First-principles data

Compound; Symmetry; Case; Method; Remark; IP [eV]
trigonal Si3Ge2Sn(11-20) surface; P3m1, #156; H-passivated thin film, t = 8.1 Å; r²SCAN; -; 4.71
rhombohedral ordered InSe0.5S0.5; R3m, #160; two-dimensional crystal, 4 ML; PBE+D3(BJ); doubtful; 5.89